Calculated properties

rocksalt NiO by PBEsol (remark: doubtful) -> lattice constant a 4.097 Å, density 7.214 g/cm³, mean distance to the nearest neighbour 2.049 Å, shortest distance between two atoms 2.049 Å [observed: a = 4.18 Å (NaCl type, phase in directionally solidified NiO-Gd2O3 eutectic, X-ray diffraction), density = 6.67 g/cm³ (cubic, 298 K)]
Hf3S6Se2Sn (C2/m, monoclinic), ultrathin sheet, 1 layer by PBE+D3(BJ) -> work function 6.21 eV
ordered ZnS0.5Te0.5(11-20) surface (P3m1, trigonal), 8.1 Å film by rSCAN -> ionization potential 5.76 eV
In2Se4Zn (I-4, tetragonal), neutral missing Zn atom (VZn), under -1% of biaxial strain in the (001) plane, 35-atom cell by PBE (remark: doubtful: the moment doesn't fit the electron count, so bands are partly filled on this k-mesh) -> net spin moment of the cell 1.501 μB, largest spin moment on one atom 0.180 μB